| Crystal | System | Theory | Remark | Result |
|---|---|---|---|---|
| B on W's site in amorphous W36Si14N50 | mean over sites | PBEsol on r2SCAN geometries | not checked against measurements; a learned potential made the glass; some hops don't start from their lowest state; some hops differ from the host atom's; only 2 sites gave a value; sites were chosen for an easy hop of the host's atom | Eb(solute–V_W), neighbouring pair, positive for attraction -0.07 eV; ΔQ relative to W self-diffusion (ΔEm − Eb, vacancy mechanism, Eb > 0 for attraction) -0.64 eV |
| potassium in place of an tungsten atom in amorphous W39Si23N38 | arithmetic mean over sites | r2SCAN | not checked against measurements; a learned potential made the glass; some hops differ from the host atom's; only 2 sites gave a value; sites were chosen for an easy hop of the host's atom | Eb(solute–V_W), neighbouring pair, positive for attraction 0.18 eV |